Calculated properties

Within ωB97M-V//ωB97X-D3(BJ), the gas-phase dissociation Si(OMe)3(O2CH)⁻ → Si(OMe)2(O2CH) + OCH3⁻ (remark: not checked against measurements; the ion is at best metastable) is found to have an energy of dissociation at 0 K of 3.15 eV.
the gas-phase dissociation TaF5(NCMe)⁺ (rearranged) → TaF4(NCMe) + F⁺ (NCMe: acetonitrile) was studied in ωB97M-V//ωB97X-D3(BJ) (remark: not checked against measurements), where its energy of dissociation at 0 K equals 11.76 eV.